Calculated properties

crystal & symmetry & theory & result \\
\hline
TlNiGaO4 & Imma & r2SCAN+U & m$_e$* (DOS) 0.21 m₀; N$_C$ (300 K) 2.4e+18 cm⁻³; energy separation to the next conduction band of the same spin 2.38 eV; effective mass of holes 2.5 m₀; m$_h$* (DOS) 6.4 m₀; valence band effective density of states N$_v$ at 300 K 4.1e+20 cm⁻³ \\
rhombohedral CsReF$_6$ & No. 148 & r²SCAN & E$_{form}$ -2.66 eV/atom \\
tetragonal Mg$_5$Zr$_3$ & No. 123 & r²SCAN & lightness (L*) 92; a* value 0.00; b* coordinate in CIELAB colour space 4; chroma C* 4 \\
rhombohedral RuNb$_3$(PO$_4$)$_6$ & No. 146 & r²SCAN & electron effective mass 30.00 m₀ \\
cubic Y$_4$Bi$_3$ & No. 220 & r2SCAN+rVV10 & closest Y–Bi contact distance 3.15 Å \\
tetragonal ZrWRh$_6$ & No. 123 & r²SCAN & reflectance trough wavelength 480 nm; reflectance at the local minimum of the reflection spectrum 62 % \\
orthorhombic CrNi$_2$Si$_3$ & No. 26 & r²SCAN & mean imaginary dielectric constant ε₂ due to interband transitions at wavelengths of 800 to 2500 nm 16 \\
PdNb2O6 & C2/c & HSE06 & theoretical E$_g$ 2.62 eV \\
monoclinic C$_{11}$H$_{20}$Cl$_3$NO$_3$ & No. 4 & r2SCAN+rVV10 & closest C–Cl contact distance 1.78 Å \\
rhombohedral Rb$_2$SrAg$_2$H$_6$ & No. 166 & r²SCAN & m$_e$* (DOS) 0.80 m₀; N$_C$ (300 K) 1.8e+19 cm⁻³; energy difference between the first and second conduction bands 1.23 eV; effective mass of holes 1.7 m₀; m$_h$* (DOS) 2.7 m₀; valence band effective density of states N$_v$ at 300 K 1.1e+20 cm⁻³ \\
MnPdO4 & C2/m & r2SCAN+U+rVV10 & modulus of rigidity (G) 50.3 GPa; E 124 GPa; Poisson's ratio 0.23; mass density 5.74 g/cc; bulk modulus 44.2 GPa; A^U 10 \\
Sn4Sb3Se & Cmmm & r2SCAN+rVV10 & average Sn Bader charge 0.51 e; average Sb Bader charge -0.40 e; average Se Bader charge -0.82 e \\
tetragonal ordered InSn$_{0.5}$Ge$_{0.5}$Br$_3$ & No. 99 & r2SCAN+rVV10 & closest Ge–Br contact distance 2.47 Å; closest Sn–Br contact distance 2.79 Å; closest In–Br contact distance 3.33 Å \\
TaIrSn & F-43m & r²SCAN & electron occupation of the 5d subshell per tantalum atom 3.8; occupied Ta 5d band centre relative to the VBM -2.11 eV; electron occupation of the 5d subshell per iridium atom 8.0; occupied Ir 5d band centre relative to the VBM -3.05 eV; electron occupation of the 5s subshell per tin atom 1.3; occupied Sn 5s band centre relative to the VBM -7.81 eV \\
tetragonal Ti$_2$Co$_2$Au & No. 127 & r²SCAN & imaginary part of the interband dielectric function at 0.5 eV 87; imaginary part of the interband dielectric function at 0.75 eV 51; imaginary part of the interband dielectric function at 1 eV 41; imaginary part of the interband dielectric function at 1.25 eV 31; imaginary part of the interband dielectric function at 1.5 eV 28; imaginary part of the interband dielectric function at 2 eV 25 \\
monoclinic lithium ammonium monofluorophosphate & No. 14 & r2SCAN+rVV10 & E$_{form}$ -1.68 eV/atom \\
Rh2MnIn & P4/mmm & r²SCAN & main component V$_{zz}$ of the EFG tensor at Rh 1.18 ×10²¹ V/m²; Rh quadrupolar asymmetry parameter η$_Q$ 0.57; main component V$_{zz}$ of the EFG tensor at Mn -0.88 ×10²¹ V/m²; Mn quadrupolar asymmetry parameter η$_Q$ 0.00; Mn quadrupolar coupling constant C$_Q$ (absolute value) 7.02 MHz; max. NQR freq. (Mn) 2.11 MHz \\
monoclinic Na$_3$DyEr$_2$S$_6$ & No. 12 & r²SCAN & electron effective mass 0.54 m₀ \\
NpF4 & C2/c & r²SCAN & E$_{form}$ -4.00 eV/atom \\
tetragonal FrPbCl$_3$ & No. 127 & r2SCAN+rVV10 shifted to the HSE06 gap & n(E ⊥ c) at 589 nm 2.01; real part of the refractive index for E ∥ c at 589 nm 2.05 \\
rhombohedral LaPdPtZn & No. 160 & r²SCAN & unscreened Drude plasma energy 4.38 eV; lowest principal unscreened plasma frequency 3.29 eV; lowest plasmon energy 8.89 eV; plasmonic figure of merit −ε′/ε″ at 633 nm 0.43; absorptance averaged over the solar spectrum in the opaque limit 41 %; visible light transmittance of a 10 nm film 36 % \\
cubic YRu$_4$As$_{12}$ & No. 204 & r²SCAN & electron occupation of the 4p subshell per arsenic atom 3.3; occupied As 4p band center relative to the Fermi level -3.27 eV \\
trigonal BaPtOsO$_6$ & No. 149 & r²SCAN & total magnetic moment per atom 0.22 μ_B/atom \\
FeCoAlGe & F-43m & r²SCAN & log-log slope of magnetic moment versus volume 4.92; bulk modulus 168 GPa \\